DFT results

compound; symmetry; case; method; remark; result
TiGeSi₂O₈; Immm; (001) plane strained biaxially by +1.6%; optB88-vdW; -; "E_strained − E_unstrained 10.08 meV/atom; average in-plane stress (tensile positive) 10.68 GPa"
MoW₃S₂Se₆; P3m1; (0001) plane strained biaxially by -0.75%; rVV10; -; "E_strained − E_unstrained 1.617 meV/atom; average in-plane stress (tensile positive) -1.692 GPa"
AlInMgO₄; R3m; -1% uniaxial deformation along [0001]; r²SCAN; -; "E_strained − E_unstrained 0.834 meV/atom; applied uniaxial stress (σ > 0 for tension) -2.166 GPa"
NiAs-type barium monoxide; -; (112̄0) plane strained biaxially by -1%; rigid-ion Morse (force field); -; "E_strained − E_unstrained 1.271 meV/atom; average in-plane stress (tensile positive) -0.971 GPa"
lithia; Fm3̄m; -0.5% uniaxial deformation along [001]; PET-MAD-S 1.6 (machine-learned potential); -; "E_strained − E_unstrained 0.129 meV/atom; applied uniaxial stress (σ > 0 for tension) -1.105 GPa"
half-Heusler SnPdZr; -; (111) plane strained biaxially by -1%; PET-MAD-S 1.6 (machine-learned potential); -; "E_strained − E_unstrained 2.947 meV/atom; average in-plane stress (tensile positive) -2.274 GPa"
hcp gold; -; +1% strain along the [112̄0] axis, no transverse cell relaxation; GGA-PBEsol; doubtful: the k-mesh, or the interpolation on it, may be too coarse; "E_strained − E_unstrained 1.305 meV/atom; applied uniaxial stress (σ > 0 for tension) 2.409 GPa"
SnPb₂Se₂Te; P3̄m1; (101̄0) plane strained biaxially by +3%; r2SCAN+SOC; -; "E_strained − E_unstrained 12.76 meV/atom; average in-plane stress (tensile positive) 2.186 GPa"
In₅NP₃As; Imm2; -1% uniaxial deformation along [100]; GFN1-xTB (tight binding); -; "E_strained − E_unstrained 0.532 meV/atom; applied uniaxial stress (σ > 0 for tension) -0.692 GPa"
AlB2-type zirconium diboride; -; -0.8% uniaxial deformation along [11̄00]; SevenNet-l3i5 (machine-learned potential); -; "E_strained − E_unstrained 0.797 meV/atom; applied uniaxial stress (σ > 0 for tension) -3.085 GPa"
NaRb₂P; P6₃/mmc; (0001) plane strained biaxially by -1.5%; LDA; -; "E_strained − E_unstrained 1.839 meV/atom; average in-plane stress (tensile positive) -0.647 GPa"
Na2TlNbO4; I-42m; -3% biaxial strain in the (001) plane; r2SCAN+D3(BJ); -; "E_strained − E_unstrained 6.695 meV/atom; average in-plane stress (tensile positive) -1.992 GPa"
AlGaB₂P₄; Pm; (100) plane strained biaxially by -1.6%; r²SCAN; -; "E_strained − E_unstrained 7.277 meV/atom; average in-plane stress (tensile positive) -4.687 GPa"
monoclinic Cu₂SiS₃; -; +3.6% shear deformation between [010] and [100]; MACE-MPA-0 (machine-learned potential); -; "E_strained − E_unstrained 2.660 meV/atom; shear stress 1.326 GPa"
cubic tin(II) telluride; -; -2.25% strain along the [001] axis, no transverse cell relaxation; GGA-PBEsol; -; "E_strained − E_unstrained 7.476 meV/atom; applied uniaxial stress (σ > 0 for tension) -3.584 GPa"
MgZn4Se5; I-4m2; -3% biaxial strain in the (001) plane; PET-MAD-S 1.6 (machine-learned potential); -; "E_strained − E_unstrained 10.39 meV/atom; average in-plane stress (tensile positive) -2.443 GPa"